When a regular As-As bond with 2 added F atoms near the Al₂O₃/As-terminated GaAs(001) interface (d = 1.0 Å into GaAs, interface 1: upper As-term. GaAs(001)/Al₂O₃) is calculated with HSE06 (remark: one site in one model; a metastable level; the passivant doesn't stay bonded at the defect; the defect moves or rebonds away from this site; this method missed its lab check), the (0/-1) charge transition level above the VBM of GaAs is 0.51 eV.
When an interstitial H atom near the interface of Al₀.₂₅Ga₀.₇₅As strained in-plane to GaAs(001) (2.8 Å into the Al0.25Ga0.75As from interface 1, bonded to 1 As + 1 Ga at charge +1, bonded to 1 Al at charge -1) is calculated with TASK (remark: one site in one model; a metastable level in HSE06; the same calculation in HSE06 missed its lab check), the (0/-1) charge transition level above the VBM of GaAs is 0.05 eV.
When a Ga vacancy near the interface of HfO2 on GaAs(110) (3.3 Å into the GaAs from interface 2, the lower (110) face of GaAs against HfO2, at a site bonded to 4 As) is calculated with HSE06 (remark: one site in one model; this method missed its lab check), the (-2/-3) charge transition level above the VBM of GaAs is 0.64 eV, the trap level (-2/-3) below E_C of GaAs is 0.60 eV, the thermodynamic transition level ε(-2/-3) relative to the valence band maximum of amorphous HfO₂ is 3.78 eV and the depth of the (-2/-3) defect level below the conduction band edge of amorphous HfO₂ is 1.77 eV.
We ran TASK on a single arsenic vacancy near the interface of fully strained In₀.₅Ga₀.₅P on (001)-oriented GaAs (in GaAs, 2.1 Å from interface 1, bonded to 4 Ga atoms) (remark: one site in one model; the defect moves or rebonds away from this site; not converged with the cell's size; the same calculation in HSE06 missed its lab check) and found that its (-1/-3) charge transition level above the VBM of GaAs is 0.88 eV.